formula & case & method & result \\
\hline
aqueous-phase [Zr(C$_{4}$H$_{4}$O$_{6}$)(H$_{2}$O)$_{6}$]2+ & square antiprismatic, singlet, ligand bound by 1 alcohol O and 1 carboxyl O, protonated at alcohol O and carboxyl O; ligand, in any protonation state: L-tartrate & B3LYP-D4/C-PCM with no outer waters & bond length from Zr to the ligand's alcohol O 1.998 Å; distance from the Zr center to the coordinated carboxyl oxygen 2.148 Å; min. Zr–water bond length 2.263 Å; d$_{max}$(Zr–OH2) 2.317 Å \\
uncharged aqueous species [Zr(C$_{6}$H$_{5}$O$_{7}$)(OH)(H$_{2}$O)$_{4}$] & square antiprismatic, singlet, ligand bound by 1 alcohol O and 2 carboxyl O, protonated at carboxyl O; ligand, in any protonation state: citrate & B3LYP-D4/C-PCM with no outer waters & bond length from Zr to the ligand's alcohol O 2.053 Å; min. Zr–O bond length (ligand carboxyl O) 2.202 Å; maximum Zr–O(carboxyl) bond distance 2.219 Å; Zr–O distance to the hydroxido ligand 2.040 Å; min. Zr–water bond length 2.310 Å; d$_{max}$(Zr–OH2) 2.380 Å \\